DFT-PBEsol predicts that hexagonal TiMo2 (space group P6_3/mmc, #194) has a lowest optical phonon at the zone centre (negative if imaginary) of 99.07 cm⁻¹. PET-OMat-S+D3(BJ) (machine-learned potential) predicts that tetragonal KNa2VSe4 (space group I-42m, #121) has a lowest optical phonon at the zone centre (negative if imaginary) of 36.98 cm⁻¹. DFT-PBEsol predicts that cubic ordered NbW0.5Mo0.5 (space group Fm-3m, #225) has a lowest optical phonon at the zone centre (negative if imaginary) of 175.4 cm⁻¹. HSE06+D3(BJ) gives monoclinic C8H18N2O4 (space group C2/m, #12) (at a pressure of 1.5 GPa) a lowest optical phonon at the zone centre (negative if imaginary) of -120.7 cm⁻¹. DFT-PBEsol predicts that cubic PaRu2In (space group Fm-3m, #225) has a lowest optical phonon at the zone centre (negative if imaginary) of 98.05 cm⁻¹. MACE-MPA-0 (machine-learned potential) predicts that CoNi3PtGe (space group P3m1) has a lowest optical phonon at the zone centre (negative if imaginary) of 32.03 cm⁻¹. r²SCAN+D3(BJ) predicts that triclinic C18H10F2N2O4 (space group P-1, #2) has a lowest optical phonon at the zone centre (negative if imaginary) of 61.22 cm⁻¹. SevenNet-l3i5 (machine-learned potential) predicts that Hg2Mg2S3Te (space group Cm) has a lowest optical phonon at the zone centre (negative if imaginary) of 27.34 cm⁻¹. DFT-r2SCAN predicts that PtS (space group P42/mmc) has a lowest optical phonon at the zone centre (negative if imaginary) of 108.0 cm⁻¹. MACE-MPA-0 (machine-learned potential) gives Mg3Gd2Co2 (space group C2/m) a lowest optical phonon at the zone centre (negative if imaginary) of 91.23 cm⁻¹. DFT-r2SCAN predicts that cubic LiMgNiPb (space group F-43m, #216) has a lowest optical phonon at the zone centre (negative if imaginary) of 122.2 cm⁻¹. HSE12s gives tetragonal BaRu2AsP (space group I4mm, #107) a lowest optical phonon at the zone centre (negative if imaginary) of 77.08 cm⁻¹. DFT-PBEsol gives CaZn2O3 (space group I-4m2) a lowest optical phonon at the zone centre (negative if imaginary) of 110.6 cm⁻¹, a mean electronic relative permittivity of 4.330 and a long-wavelength refractive index (mean over directions) of 2.081. MACE-MPA-0 (machine-learned potential) gives tetragonal ordered InP0.5Sb0.5 (space group P-4m2, #115) a lowest optical phonon at the zone centre (negative if imaginary) of 33.14 cm⁻¹. PET-MAD-S 1.6 (machine-learned potential) predicts that orthorhombic Hf4RhCu (space group Cmmm, #65) has a lowest optical phonon at the zone centre (negative if imaginary) of 69.65 cm⁻¹. DFT (LDA) predicts that gamma-zirconium monohydride (space group P4_2/mmc, #131) (+0.8% (001) biaxial strain) has a lowest optical phonon at the zone centre (negative if imaginary) of 143.6 cm⁻¹. DFT-r2SCAN predicts that Ir6InAl (space group P4/mmm) has a lowest optical phonon at the zone centre (negative if imaginary) of 67.49 cm⁻¹. PET-OMat-S (machine-learned potential) gives rhombohedral V3Cr3Ge2 (space group R32, #155) a lowest optical phonon at the zone centre (negative if imaginary) of 147.4 cm⁻¹. DFT (LDA) predicts that cubic AgMnF3 (space group Pm-3m, #221) has a lowest optical phonon at the zone centre (negative if imaginary) of 22.78 cm⁻¹. DFT-PBEsol predicts that cubic VCd3 (space group Pm-3m, #221) has a lowest optical phonon at the zone centre (negative if imaginary) of 96.90 cm⁻¹. PET-OMat-S (machine-learned potential) gives tetragonal ordered BaZn3.5Cd0.5 (space group P-4m2, #115) (remark: doubtful: it relaxed to a cell whose proportions differ from the given one's by over 8%) a lowest optical phonon at the zone centre (negative if imaginary) of 43.65 cm⁻¹. SevenNet-0 (machine-learned potential) gives triclinic Li2ZnSiTe4 (space group P1, #1) a lowest optical phonon at the zone centre (negative if imaginary) of 23.87 cm⁻¹. DFT-PBEsol predicts that tetragonal CsRbBrI (space group P4/mmm, #123) has a lowest optical phonon at the zone centre (negative if imaginary) of 24.44 cm⁻¹, a mean electronic relative permittivity of 2.738, a long-wavelength refractive index (mean over directions) of 1.655 and a birefringence (extraordinary less ordinary index) of -0.008. EAM (force field) predicts that trigonal Pt2PdCo3 (space group P3m1, #156) has a lowest optical phonon at the zone centre (negative if imaginary) of 49.61 cm⁻¹. r²SCAN+D3(BJ) predicts that monoclinic C2H4O2SSe (space group Pc, #7) has a lowest optical phonon at the zone centre (negative if imaginary) of 36.21 cm⁻¹. SevenNet-0 (machine-learned potential) predicts that trigonal Li3LuBi2 (space group P-3m1, #164) has a lowest optical phonon at the zone centre (negative if imaginary) of 62.11 cm⁻¹. DFT (LDA) gives half-Heusler MgCuSb (space group F-43m) (+3% biaxial strain in the (001) plane) a lowest optical phonon at the zone centre (negative if imaginary) of 157.8 cm⁻¹. PET-MAD-S 1.6 (machine-learned potential) gives Ti3VC3N (space group R3m) a lowest optical phonon at the zone centre (negative if imaginary) of 155.0 cm⁻¹. r²SCAN+D3(BJ) predicts that triclinic C17H10FN3O2 (space group P-1, #2) (at a pressure of 4.5 GPa) (remark: doubtful: the cell isn't fully relaxed) has a lowest optical phonon at the zone centre (negative if imaginary) of 44.50 cm⁻¹. r²SCAN+D3(BJ) predicts that triclinic C8H6BrN3O2 (space group P-1, #2) (at a pressure of 1 GPa) has a lowest optical phonon at the zone centre (negative if imaginary) of 50.18 cm⁻¹. DFT-PBEsol predicts that tetragonal Na2MgH4 (space group I4/mmm, #139) has a lowest optical phonon at the zone centre (negative if imaginary) of 101.3 cm⁻¹. SevenNet-0 (machine-learned potential) predicts that HfZrNb6N8 (space group Fmmm) has a lowest optical phonon at the zone centre (negative if imaginary) of -187.9 cm⁻¹.